Computed values

## a-SiO2 with a surface OH coverage of 4.1 per nm², reaction O-H* + Hf(MeCp)2Me2 → O-Hf(MeCp)2Me* + CH4 (Hf(MeCp)2Me2 = dimethylbis(methylcyclopentadienyl)hafnium) at a full inhibitor layer of acetic acid (bound by AcOH + OH* → C2H3O2* + H2O; 3.4 per nm²), less one molecule per cell,, at a gas pressure of 10 Pa, in a 1.45 nm² simulation cell
transition-state theory on ωB97M-V//r2SCAN+rVV10 results
remark: not checked against measurements; an unconfirmed saddle; one patch of a glass that a learned potential made; the separated products may be too high; the slab has a lower form; with estimated vibrations
log10 of the net rate per site in s⁻¹, ignoring competing reactions (150 °C): -2.2
log10 of the net rate per site in s⁻¹, ignoring competing reactions (250 °C): -2.4
log10 of the net rate per site in s⁻¹, ignoring competing reactions (350 °C): -2.5